Calculated properties

Q: What does DD-r²SCAN give for Sn on Si's site next to a vacancy of Si in diamond cubic Si [Fd-3m] (net spin 1 μB at charge -1 and 0 μB at charge -2) (remark: it has rearranged away from the named sites)?
A: The mass-weighted atomic displacement between the relaxed -1 and -2 charge states is 0.81 amu^½ Å and the maximum atomic displacement between charge states -1 and -2 is 0.05 Å.

Task: estimate the transition-state theory on rev-vdW-DF2//r²SCAN+rVV10 result for the reaction C2F3O2* + H2 → CF3COOH + H* at a full inhibitor layer of CF3COOH (bound by CF3COOH + OH* → C2O2F3* + H2O; 0.7 per nm²) on methylated a-SiO2 representing SiOCH, with surface densities of 2.8 nm⁻² for Si-CH3 and 1.4 nm⁻² for OH (1.45 nm² cell, gas at 10 Pa) (remark: r2SCAN+rVV10 missed its lab check on layers' densities and losses; one patch of a glass that a learned potential made; the slab may have a lower form).
Answer: log10 of net reaction events per site per second at 150 °C, disregarding competing reactions -18.7, log10 of net reaction events per site per second at 250 °C, disregarding competing reactions -14.7, log10 of net reaction events per site per second at 350 °C, disregarding competing reactions -12.0 and log10 of net reaction events per site per second at 450 °C, disregarding competing reactions -10.1

Task: estimate the r²SCAN molecular dynamics result for the recoil ejection of O from the surface of fluorinated monoclinic HfO2(-111), with 18.3 F per nm² (kick 25° from the outward normal at a random open azimuth to the O atom, which has 3 O-Hf bonds to the surface and lies 1.84 Å below the highest atom, 1.31 nm² cell at 0 K) (remark: not checked against measurements).
Answer: recoil energy threshold 11.3 eV and ratio of threshold recoil energy to frozen-atom removal energy 1.14

Q: What does DFT (r2SCAN) give for an In atom (bonded to 5 O; 3.74 Å from the defect) at an O vacancy (charge +2; the missing O was bonded to 1 In, 1 Ga and 2 Zn; nearest metals Ga at 1.9 Å, In at 2.1 Å, Zn at 2.5 Å, Zn at 2.5 Å and In at 3.7 Å) in melt-quenched amorphous InGaZnO4 (quench rate 3 K/ps) (remark: such values missed their lab check, which had only other elements; a learned potential made the glass)?
A: The ¹¹⁵In quadrupolar coupling constant C_Q is -121 MHz and the electric field gradient asymmetry parameter is 0.32.

Task: estimate the r²SCAN with half a core hole result for an O atom (of a hydroxyl; neighbours In at 2.17 Å (which has 6 O), In at 2.24 Å (6 O), In at 2.28 Å (6 O); H at 0.988 Å; 0.99 Å from the defect) at interstitial H (charge +1; as a hydroxyl; nearest metals In at 2.3 Å, Ga at 2.6 Å, In at 2.6 Å, In at 2.7 Å and Ga at 2.9 Å) in amorphous indium gallium zinc oxide with an atomic ratio of In:Ga:Zn = 2:2:1 (1 eV broadening, energy scale calibrated to ZnO's measured peak) (remark: not checked against measurements; a learned potential made the glass).
Answer: oxygen K-edge photoabsorption cross section at peak 1 of 3 0.72 Mb, X-ray absorption cross-section σ at the 2nd of 3 O K-edge peaks 1.40 Mb and O K-edge absorption cross section at the 3rd of 3 peaks 1.20 Mb

Task: estimate the CCSD(T)//ωB97X-D3(BJ) result for the gas-phase dissociative ionization e⁻ + SnMe3Br → SnMe3⁺ + Br + 2 e⁻ (remark: not checked against measurements).
Answer: thermodynamic energy threshold E_thr at 0 K 10.07 eV

Q: What does TASK on r²SCAN geometries give for the (110) antiphase boundary in SiC [F-43m, No. 216] (after sliding sideways from the ideal structure, under 3% tensile strain along the plane's normal, counting the work against that constant stress, repeated every 30 Å) (remark: not checked against measurements)?
A: The computed band gap of the perfect crystal is 1.778 eV.

Task: estimate the r²SCAN + T-matrix and Boltzmann transport result for a Ge_{Be} center in wurtzite BeO (charge +2, no free-carrier scattering, 1e20 defects/cm³) (remark: this method missed its lab check on dopants that give free carriers).
Answer: mean inverse phonon lifetime at 3 THz from the defect mass difference alone 4.4 ns⁻¹, mean inverse phonon lifetime at 4 THz from the defect mass difference alone 27 ns⁻¹, mean inverse phonon lifetime at 6 THz from the defect mass difference alone 390 ns⁻¹, mean inverse phonon lifetime at 8 THz from the defect mass difference alone 94 ns⁻¹, mean inverse phonon lifetime at 12 THz from the defect mass difference alone 51 ns⁻¹ and mean inverse phonon lifetime at 16 THz from the defect mass difference alone 64 ns⁻¹

Q: What does r²SCAN+rVV10//rev-vdW-DF2 give for the reaction H2* → 2 H* on Ru(0001) precovered with 1.3 dmpd per nm² (1.59 nm² cell, dmpd: 2,4-dimethylpentadienyl) (remark: the same calculation in rev-vdW-DF2 missed its lab check on clean surfaces' barriers)?
A: The E_TS − E_IS, with the adsorbed reactant as initial state is 0.07 eV, the transition-state energy relative to the separately adsorbed products is 0.72 eV and the transition-state energy referenced to the vapour-phase reactant is -0.61 eV.

Q: What does B2GP-PLYP-D3(BJ)//ωB97X-D3(BJ) give for gas-phase negative ion formation via e⁻ + WOCl3 → WCl3⁻ + O (remark: not checked against measurements)?
A: The thermodynamic energy threshold E_thr at 0 K is 5.53 eV.

Task: estimate the r²SCAN (VASP) result for Pb substituting for Ge at an intrinsic stacking fault (ISF) on (111) in Ge [Fd-3m, No. 227] (charge 0, relative to its site in the bulk) (remark: not checked against measurements).
Answer: E_site at d = 0.4 Å from the fault center (hexagonal layer) -0.058 eV, E_site at d = 2.9 Å from the fault center (hexagonal layer) -0.043 eV, E_site at d = 3.7 Å from the fault center (cubic layer) -0.009 eV and E_site at d = 10.3 Å from the fault center (cubic layer) 0.000 eV

Task: estimate the r²SCAN + SOC + Boltzmann transport with a constant mean free path result for BiZr [Cmcm, No. 63] (r2SCAN structure, axes a < b < c) (remark: the same calculation in r2SCAN missed its lab check).
Answer: weak-field ordinary Hall coefficient at 295 K with the magnetic field along the a axis 8.15 ×10⁻¹⁰ m³/C, ordinary R_H (B ∥ b, B → 0, 295 K) 8.91 ×10⁻¹⁰ m³/C, low-field ordinary R_H (295 K, H ∥ c) 8.77 ×10⁻¹⁰ m³/C and direction-averaged initial slope dρ_H/dB of the ordinary Hall resistivity at 295 K (negative if electron-like) 8.61 ×10⁻¹⁰ m³/C

Q: What does PBEsol on r²SCAN geometries give for interstitial F at the coherent twin boundary on (111) in Ir [Fm-3m] (remark: not checked against measurements)?
A: The segregation energy at the lowest-energy site in the fault (negative = bound) is -0.073 eV.

Task: estimate the LAK on r²SCAN geometries result for a Zn atom (with a share of the trapped electrons; neighbours O at 1.98, 1.99 and 2.06 Å; nearest metal Zn at 2.51 Å; 1.91 Å from the defect) at an O vacancy (charge 0; the missing O was bonded to 4 Zn; nearest metals Zn at 1.5 Å, Zn at 1.9 Å, Zn at 2.2 Å, Zn at 2.3 Å and Zn at 3.3 Å) in non-crystalline In-Zn oxide of metal composition In:Zn = 1:3 (remark: such values missed their lab check; a learned potential made the glass; includes a lasting rearrangement of the glass).
Answer: zinc-67 quadrupolar coupling C_Q 18.0 MHz and electric field gradient asymmetry parameter 0.32

Task: estimate the r²SCAN+rVV10 result for wz-AlN with a cation-site Sc concentration of 41.7% (stress-free, one quasi-random Al28Sc20N48 cell).
Answer: c-axis longitudinal speed of sound under open-circuit conditions 8.29 km/s

Task: estimate the RPBE//rev-vdW-DF2 result for the reaction Mo(N(CH3)2)3N* → Mo(N(CH3)2)3* + N* on Mo/N-terminated β-Mo2N(001) (remark: this method puts whole depositions too far uphill).
Answer: ΔE of reaction with adsorbates at infinite separation 0.00 eV

Task: estimate the RPBE//r²SCAN+rVV10 result for the reaction AcOH → OAc* + H* (by O-H scission; AcOH = acetic acid) on bare Co(0001) surface (0.84 nm² cell) (remark: r2SCAN+rVV10 missed its lab check on barriers).
Answer: activation barrier from the adsorbed state 0.74 eV and TS energy relative to separated reactants 0.66 eV

Q: What does harmonic transition-state theory on RPBE//rev-vdW-DF2 give for the reaction MoF6* + H* → MoF5* + HF* on Si-terminated hexagonal MoSi2(10-11) (remark: the surface itself rearranges; only an estimate, as no saddle converged)?
A: The log10 of the forward rate coefficient in s⁻¹ per surface site at 200 °C, for unit coverages of the reactants is 3.1, the log10 of the forward rate coefficient in s⁻¹ per surface site at 300 °C, for unit coverages of the reactants is 4.9, the log10 of the forward rate coefficient in s⁻¹ per surface site at 400 °C, for unit coverages of the reactants is 6.2 and the log10 of the backward rate constant in site⁻¹ s⁻¹ at 300 °C and unit coverages is 11.5.

Q: What does binary-encounter-Bethe (BEB) theory on Hartree-Fock orbitals with an ωB97M-V threshold give for gaseous Si2H5(NiPr2) (name: (diisopropylamino)disilane) (remark: not checked against measurements)?
A: The electron collisional ionisation rate coefficient in a Maxwellian plasma with kT_e = 2 eV is 7.1e-16 m³/s, the electron collisional ionisation rate coefficient in a Maxwellian plasma with kT_e = 3 eV is 5.1e-15 m³/s, the electron collisional ionisation rate coefficient in a Maxwellian plasma with kT_e = 5 eV is 3.3e-14 m³/s and the electron collisional ionisation rate coefficient in a Maxwellian plasma with kT_e = 10 eV is 1.8e-13 m³/s.

Task: estimate the scalar-relativistic r²SCAN result for a pair of neutral Ca and Sc atoms in vacuum (lowest electronic state found).
Answer: E(HOMO) at a distance of 0.2 Å -6.70 eV, E(HOMO) at a distance of 0.25 Å -4.91 eV, E(HOMO) at a distance of 0.3 Å -4.49 eV, E(HOMO) at a distance of 0.35 Å -4.57 eV, E(HOMO) at a distance of 0.4 Å -3.24 eV and E(HOMO) at a distance of 0.45 Å -5.08 eV

Task: estimate the LC-ωPBE-D3(BJ)/SMD//B3LYP-D4 result for the aqueous cleavage of the Si-H bond of Si(OSiH3)(SiH3)(OH)-H (a cluster model of silicon with oxygen) by HF (3 further explicit waters, etchant at 1 mol/L, associative path) (remark: this method missed its lab check; the change with temperature is unreliable).
Answer: log10 of the per-bond transition state theory rate in s⁻¹ at 80 °C in 1 M etchant 0.5

Q: What does rev-vdW-DF2 give for SiCl surface species on a CoSi2(111) slab with silicon termination?
A: The q_ads (Bader) is 0.12 e, the work function change upon adsorption at one adsorbate per 1.12 nm² is 0.06 eV and the maximum harmonic vibrational wavenumber of the adsorbate is 519 cm⁻¹.

Task: estimate the a collision-limit estimate on PBE0-D3(BJ) result for the gas-phase reaction W(OMe)5 → W(OMe)4 + OMe (remark: not checked against measurements).
Answer: log10 of an upper bound on the high-pressure rate constant in s⁻¹ at 200 °C -15.0, log10 of an upper bound on the high-pressure rate constant in s⁻¹ at 300 °C -9.2 and log10 of an upper bound on the high-pressure rate constant in s⁻¹ at 400 °C -5.2

Q: What does DD-PBE0 on HSE06 geometries give for a Fe_{Sn} center in tetragonal rutile SnO2 (charge 0, spin 2, about D2h symmetry, nucleus: Sn with 6 O at 2.05 to 2.12 Å, 3.7 Å from the atom with the most spin, mean of 4 alike)?
A: The N↑ − N↓ in the atom's Voronoi cell is 0.003 electrons.

Task: estimate the B2GP-PLYP-D3(BJ)//ωB97X-D3(BJ) result for the gas-phase ion-pair formation e⁻ + GeMeBr2 → GeBr2⁻ + CH3⁺ + e⁻ (remark: not checked against measurements).
Answer: thermodynamic energy threshold E_thr at 0 K 9.47 eV

Q: What does ωB97M-V/SMD//B3LYP-D4 give for the intermediate in the aqueous cleavage of the Ti-N bond of Ti(OH)3-NHTi(OH)3 (a cluster model of the oxidised surface of a nitride of Ti) by H3PO4 (3 further explicit waters, etchant at 1 mol/L, a path on which the metal first binds the new group; at this point: with the bond whole and a new group other than water on the metal)?
A: The bond order (Wiberg) of the Ti–N linkage to the departing fragment is 0.47, the IAO partial charge of the central Ti is 1.42 e and the net atomic charge of the leaving N from IAO population analysis is -0.92 e.

Q: What does ωB97M-V/SMD//B3LYP-D4 with no outer waters give for the aqueous conversion of [Cu(C6H4N3)(H2O)4]⁺ (square pyramidal, doublet, ligand bound by 1 ring N) to [Cu(C6H4N3)(H2O)5]⁺ (octahedral, doublet, ligand bound by 1 ring N) (balanced by liquid water; ligand, in any protonation state: benzotriazole) (remark: not checked against measurements)?
A: The standard Gibbs free energy change at 25 °C is 0.8 kJ mol⁻¹.

Task: estimate the transition-state theory on rev-vdW-DF2//r²SCAN+rVV10 result for the reaction [C4H12NSi]* + Ru(tmm)(CO)3 → [C4H12NSi]Ru(tmm)(CO)2* + CO (Ru(tmm)(CO)3 = tricarbonyl(trimethylenemethane)ruthenium) at a full inhibitor layer of bis(dimethylamino)dimethylsilane (bound by SiMe2(NMe2)2 + H* → SiC4H12N* + C2H7N; 2.0 per nm²) on β-Si3N4(0001) with 6.0 OH and 6.0 NH per nm² (1.50 nm² cell, gas at 10 Pa) (remark: not checked against measurements; an unconfirmed saddle; the slab has a lower form; with estimated vibrations).
Answer: log10 of net reaction events per site per second at 150 °C, disregarding competing reactions -19.2, log10 of net reaction events per site per second at 250 °C, disregarding competing reactions -15.6 and log10 of net reaction events per site per second at 350 °C, disregarding competing reactions -13.2

Q: What does rev-vdW-DF2 give for MoO2I2(ads) on Mo(111) (remark: a bond is so stretched that an adsorbate may be little more than its pieces; some starts fell apart, so it may be short-lived)?
A: The ΔE_ZPE upon adsorption is 0.01 eV, the q_ads (Bader) is -2.13 e, the work function change upon adsorption at one adsorbate per 1.2 nm² is 0.24 eV and the maximum harmonic vibrational wavenumber of the adsorbate is 538 cm⁻¹.

Task: estimate the PBEsol on r²SCAN+rVV10 geometries result for an unsupported (001) thin film of brookite-phase TiO2 with 6 cation layers (indexed on a 9.2 × 5.4 × 5.1 Å cell, with 7 H2O taken up on each face per 50 Å² cell) (remark: not checked against measurements; some molecules are loosely bound and turn easily; sensitive to the arrangement of H).
Answer: size of the vacuum-level shift from one face to the other 0.01 eV

Q: What does B2GP-PLYP-D3(BJ)//ωB97X-D3(BJ) give for gaseous GeCl (name: chlorogermylidyne radical) (remark: not checked against measurements)?
A: The vertical ionization energy is 7.44 eV, the adiabatic ionization energy is 7.34 eV, the EA_v is 1.07 eV, the AEA is 1.24 eV and the anion VDE is 1.38 eV.

Task: estimate the harmonic transition-state theory on RPBE//rev-vdW-DF2 result for the reaction SiI* + H* → HI* + Si* on Si-terminated IrSi(011) (axes b < a < c) (remark: no saddle, and the path may rise further).
Answer: log10 of the backward rate constant in site⁻¹ s⁻¹ at 300 °C and unit coverages 13.1